Calculated properties

1. Al6P3AsSb2 in P3m1, point defect Ge(Al) (site 4 of 6), 1 in 18: GGA-PBEsol (remark: doubtful) total spin moment ms of the cell 0.333 Bohr magnetons, maximum spin magnetic moment on a single atom 0.032 Bohr magnetons
2. Na4CdAs2 in R-3m, neutral Na vacancy (10-fold site), 28-atom cell: r2SCAN+rVV10 (remark: doubtful) total spin moment ms of the cell 0.259 Bohr magnetons, maximum spin magnetic moment on a single atom 0.024 Bohr magnetons
3. MgV2O6 in C2/m, point defect P(O) (5-fold site), 1 in 36: r2SCAN0 total spin moment ms of the cell 1 Bohr magnetons, maximum spin magnetic moment on a single atom 0.968 Bohr magnetons
4. Hg5ZnTe6 in P3m1, point defect V(Hg)^{0} (site 5 of 5), 48-atom cell: r²SCAN (remark: doubtful: the moment doesn't fit the electron count, so bands are partly filled on this k-mesh) total spin moment ms of the cell 1.27 Bohr magnetons, maximum spin magnetic moment on a single atom 0.089 Bohr magnetons
5. Y2CrMnO6 in P21/c, point defect V(Y)^{0}, 40-atom cell: r²SCAN (remark: not the ground state) total spin moment ms of the cell 25 Bohr magnetons, maximum spin magnetic moment on a single atom 3.142 Bohr magnetons
6. MgSiO3 post-perovskite in Cmcm, Re substituting for Mg, 25% Re: PBEsol+SOC total spin moment ms of the cell 1.008 Bohr magnetons, maximum spin magnetic moment on a single atom 0.780 Bohr magnetons, magnitude of the largest atomic orbital magnetic moment 0.132 Bohr magnetons
7. InGa2Al3P6 in P3m1, point defect V(Ga)^{0} (site 2 of 2), 48-atom cell: r²SCAN (remark: doubtful: the moment doesn't fit the electron count, so bands are partly filled on this k-mesh) total spin moment ms of the cell 1.222 Bohr magnetons, maximum spin magnetic moment on a single atom 0.396 Bohr magnetons
8. In7As2Sb5 in P1, point defect Sb(i)^{0}, 42-atom cell: GGA-PBEsol (remark: doubtful) total spin moment ms of the cell 0.500 Bohr magnetons, maximum spin magnetic moment on a single atom 0.094 Bohr magnetons
9. chalcopyrite CuInTe2, point defect Mn(Cu), 1 in 10: GGA-PBEsol (remark: doubtful: the moment doesn't fit the electron count, so bands are partly filled on this k-mesh) total spin moment ms of the cell 4.558 Bohr magnetons, maximum spin magnetic moment on a single atom 4.093 Bohr magnetons
10. Co2Pd3 in R-3m, neutral Pd vacancy (next to 3 Co and 9 Pd), 35-atom cell: r2SCAN+rVV10 total spin moment ms of the cell 33.85 Bohr magnetons, maximum spin magnetic moment on a single atom 2.183 Bohr magnetons
11. B2 NiMn in Pm-3m, In substituting for Ni, 1 in 16: GGA-PBEsol (remark: doubtful) total spin moment ms of the cell 66.92 Bohr magnetons
12. orthorhombic InVO4, point defect Se(V), 1 in 6: GGA-PBEsol total spin moment ms of the cell 1 Bohr magnetons, maximum spin magnetic moment on a single atom 0.208 Bohr magnetons
13. Zr3GeO8 in I-42m, point defect Co(Ge), 1 in 4: GGA-PBEsol total spin moment ms of the cell 5 Bohr magnetons, maximum spin magnetic moment on a single atom 2.999 Bohr magnetons
14. Ru2Co3Cu5 in P-6m2, point defect Pt(Ru), 25% Pt: GGA-PBEsol (remark: doubtful) total spin moment ms of the cell 7.779 Bohr magnetons
15. eulytite-type Bi4Ge3O12, point defect In(Ge), 1 in 6: TASK total spin moment ms of the cell 1 Bohr magnetons, maximum spin magnetic moment on a single atom 0.067 Bohr magnetons
16. Cd2ZnS3 in Cm, neutral Zn vacancy (site 2 of 2), 36-atom cell: BEEF-vdW (remark: doubtful: the moment doesn't fit the electron count, so bands are partly filled on this k-mesh) total spin moment ms of the cell 1.447 Bohr magnetons, maximum spin magnetic moment on a single atom 0.185 Bohr magnetons